short-circuited MoN(0001)/Al$_{0.86}$B$_{0.14}$N(0001)/MoN(0001) capacitor with a wurtzite film and Mo-terminated electrodes, 8 cation planes thick, ordered alloy with zigzag chains of the rarer cation, NiAs-type MoN strained to fit the film, single domain / r2SCAN+rVV10 (remark: the same calculation in HSE06 missed its lab check; the electrode is strained by up to 6.4%; an interface reacted) / electron SBH at the interface on the tail side of the polarization vector 2.37 eV / electron injection barrier at the electrode to which the polarization points 2.55 eV / hole Schottky barrier height with polarization pointing away from the interface 2.74 eV / E$_F$ − E$_V$ at the interface that the polarisation points towards 2.55 eV
shorted capacitor of monoclinic (P21/c) ZrO2 (001) between RuAl(110) electrodes, 8 cation planes thick, clamped to the polar phase's lattice, twofold axis a along the polar phase's long axis, CsCl-type RuAl strained to fit the film, abrupt single-domain model / HSE06 band edges on the r2SCAN+rVV10 line-up (remark: this method missed its lab check) / interfacial E$_C$ − E$_F$ (top and bottom average) 1.50 eV / Φ$_{Bp}$ (mean of top and bottom interfaces) 3.79 eV